Computed values

Q: What does r2SCAN on HSE06 geometries give for As(Al) in w-aluminium nitride (charge +1, spin 1/2, about Cs symmetry, nucleus: N with 3 Al at 1.90 to 1.94 Å and 1 As at 1.94 Å, 3.32 Å from the atom with the most spin, mean of 2 alike) (remark: this charge is never the stable one)?
A: The ¹⁴N nuclear quadrupole coupling constant is 2.45 MHz and the integrated spin magnetization in the atom's Voronoi volume is 0.157 electrons.

Q: What does r2SCAN on HSE06 geometries give for Cu(Si) in Si2N2O (disilicon dinitride oxide) [Cmc2_1] (charge 0, spin 3/2, about C1 symmetry, nucleus: N with 2 Si at 1.71 Å and 1 Cu at 1.88 Å, 1.88 Å from the atom with the most spin)?
A: The ¹⁴N nuclear quadrupole coupling constant is 1.73 MHz and the integrated spin magnetization in the atom's Voronoi volume is 0.427 electrons.